- GaIn3S3Te [Pm], neutral S-on-Te antisite defect, 32-atom cell: r²SCAN average outward displacement of the defect's nearest neighbors -0.090 angstrom, maximum host-atom displacement 0.284 angstrom
- PSiTe2Y4 [P2/m], neutral P-on-Si antisite defect, 32-atom cell: r²SCAN average outward displacement of the defect's nearest neighbors -0.015 angstrom, maximum host-atom displacement 0.021 angstrom
- HfPd14Ag [P4/mmm], neutral Pd vacancy (site 1 of 5), 32-atom cell: r²SCAN average outward displacement of the defect's nearest neighbors -0.039 angstrom, maximum host-atom displacement 0.045 angstrom
- AlO6ScV2 [R3], neutral vanadium monovacancy (site 2 of 2), 40-atom cell: r²SCAN average outward displacement of the defect's nearest neighbors 0.195 angstrom, maximum host-atom displacement 0.262 angstrom
- Sc4Ru2NiGa [R-3m], neutral Sc-on-Ni antisite, 32-atom cell: r²SCAN average outward displacement of the defect's nearest neighbors 0.124 angstrom, maximum host-atom displacement 0.140 angstrom
- Nb2PdS6 [C2/m], neutral Nb monovacancy, 27-atom cell: r2SCAN+rVV10 average outward displacement of the defect's nearest neighbors -0.119 angstrom, maximum host-atom displacement 1.511 angstrom
- CsScS2 [R-3m], neutral S vacancy, 28-atom cell: r²SCAN average outward displacement of the defect's nearest neighbors 0.202 angstrom, maximum host-atom displacement 0.203 angstrom
- Hf3VAl2C2 [P3m1], neutral V vacancy, 32-atom cell: PBEsol average outward displacement of the defect's nearest neighbors 0.117 angstrom, maximum host-atom displacement 0.125 angstrom